When MgZnO2 in R3m (-2% biaxial strain in the (10-10) plane) is calculated with DFT (PBE), the c is 15.59 Å, the ρ_calc is 4.202 g cm⁻³, the ⟨dNN⟩ is 1.976 Å, the smallest first-neighbour distance of magnesium is 1.973 Å, the longest Mg–X distance (X = first-shell neighbor) is 1.980 Å and the lattice strain perpendicular to the (10-10) planes is 1.951 %.
We ran DFT (LDA) on ordered In₀.₂₅Ga₀.₂₅Al₀.₅N in No. 82 (-2.4% uniaxial strain along [100]) and found that its c is 9.064 Å, its ρ_calc is 5.356 g cm⁻³, its ⟨dNN⟩ is 1.914 Å, its smallest first-neighbour distance of indium is 2.109 Å, its longest In–X distance (X = first-shell neighbor) is 2.109 Å and its avg. transverse strain εT is 0.911 %.
We ran DFT (PBE) on beta-quartz GeO2 in P6222 (at 6 GPa) (remark: doubtful) and found that its c is 5.957 Å, its ⟨dNN⟩ is 1.732 Å and its mean distance between the germanium site and the 4 closest atoms is 1.732 Å.
When ordered Cs₀.₇₅Rb₀.₂₅Cl₀.₂₅I₀.₇₅ in No. 166 (+2% biaxial strain in the (10-10) plane) is calculated with DFT (PBEsol), the c is 7.842 Å, the ρ_calc is 4.303 g cm⁻³, the ⟨dNN⟩ is 3.748 Å, the smallest first-neighbour distance of chlorine is 3.748 Å, the longest Cl–X distance (X = first-shell neighbor) is 3.921 Å and the lattice strain perpendicular to the (10-10) planes is -1.273 %.
When ordered Hf₀.₈₇₅Zr₀.₁₂₅N in No. 187 (+1% biaxial strain in the (10-10) plane) is calculated with DFT (PBEsol), the c is 21.76 Å, the ρ_calc is 13.04 g cm⁻³, the ⟨dNN⟩ is 2.246 Å, the smallest first-neighbour distance of nitrogen is 2.239 Å, the longest N–X distance (X = first-shell neighbor) is 2.292 Å and the lattice strain perpendicular to the (10-10) planes is -0.527 %.
When SrPbZr₂O₆ in No. 121 (+3% uniaxial strain along [100]) is calculated with DFT (PBEsol), the c is 8.305 Å, the ρ_calc is 6.778 g cm⁻³, the ⟨dNN⟩ is 2.195 Å, the smallest first-neighbour distance of oxygen is 2.076 Å, the longest O–X distance (X = first-shell neighbor) is 2.112 Å and the avg. transverse strain εT is -0.759 %.
We ran DFT (PBEsol) on Sc₂AgCuCl₈ in No. 81 (+1.5% biaxial strain in the (110) plane) and found that its c is 10.75 Å, its ρ_calc is 2.697 g cm⁻³, its ⟨dNN⟩ is 2.331 Å, its smallest first-neighbour distance of scandium is 2.340 Å, its longest Sc–X distance (X = first-shell neighbor) is 2.352 Å and its lattice strain perpendicular to the (110) planes is -1.505 %.
When Hf₄NbN₅ in No. 139 (+2.4% biaxial strain in the (100) plane) is calculated with DFT (PBE), the c is 23.19 Å, the ρ_calc is 12.28 g cm⁻³, the ⟨dNN⟩ is 2.251 Å, the smallest first-neighbour distance of nitrogen is 2.219 Å, the longest N–X distance (X = first-shell neighbor) is 2.354 Å and the lattice strain perpendicular to the (100) planes is -1.649 %.
We ran DFT (PBE) on AgGaAsCl in No. 24 (remark: doubtful) and found that its c is 10.72 Å.
We ran DFT (PBEsol) on ordered Sn₀.₂Si₀.₈C in No. 119 (+1.5% biaxial strain in the (100) plane) and found that its c is 22.89 Å, its ρ_calc is 4.161 g cm⁻³, its ⟨dNN⟩ is 1.934 Å, its smallest first-neighbour distance of tin is 2.133 Å, its longest Sn–X distance (X = first-shell neighbor) is 2.140 Å and its lattice strain perpendicular to the (100) planes is -0.484 %.
We ran DFT (PBEsol) on MgTiCo₆C₂ in No. 123 (-1% uniaxial strain along [100]) and found that its c is 7.476 Å, its ρ_calc is 7.317 g cm⁻³, its ⟨dNN⟩ is 1.998 Å, its smallest first-neighbour distance of titanium is 2.540 Å, its longest Ti–X distance (X = first-shell neighbor) is 2.613 Å and its avg. transverse strain εT is 0.240 %.
When Sr₂LaRuO₆ in No. 148 (-1.5% biaxial strain in the (11-20) plane) is calculated with DFT (PBE), the c is 13.99 Å, the ρ_calc is 5.726 g cm⁻³, the ⟨dNN⟩ is 2.114 Å, the smallest first-neighbour distance of oxygen is 1.965 Å, the longest O–X distance (X = first-shell neighbor) is 1.981 Å and the lattice strain perpendicular to the (11-20) planes is 1.250 %.
We ran DFT (PBEsol) on Nb2Cr2CN in P4mm (-1.5% uniaxial strain along [100]) and found that its c is 7.231 Å, its ρ_calc is 7.939 g cm⁻³, its ⟨dNN⟩ is 2.041 Å, its smallest first-neighbour distance of nitrogen is 1.977 Å, its longest N–X distance (X = first-shell neighbor) is 2.261 Å and its avg. transverse strain εT is 0.401 %.
When Ba₂YCu₃O₈ in No. 123 (+0.75% biaxial strain in the (100) plane) is calculated with DFT (r2SCAN), the c is 11.52 Å, the ρ_calc is 6.511 g cm⁻³, the ⟨dNN⟩ is 2.106 Å, the smallest first-neighbour distance of copper is 1.930 Å, the longest Cu–X distance (X = first-shell neighbor) is 2.013 Å and the lattice strain perpendicular to the (100) planes is -0.696 %.
When ordered K₀.₅Li₀.₅NbO₃ in No. 160 (+0.8% biaxial strain in the (0001) plane) is calculated with DFT (r2SCAN) (remark: doubtful), the c is 16.21 Å.
When ordered Cd₀.₅Zn₀.₅Se₀.₅Te₀.₅ in No. 160 (-1.2% biaxial strain in the (10-10) plane) is calculated with DFT (LDA), the c is 20.80 Å, the ρ_calc is 5.975 g cm⁻³, the ⟨dNN⟩ is 2.539 Å, the smallest first-neighbour distance of zinc is 2.507 Å, the longest Zn–X distance (X = first-shell neighbor) is 2.573 Å and the lattice strain perpendicular to the (10-10) planes is 1.256 %.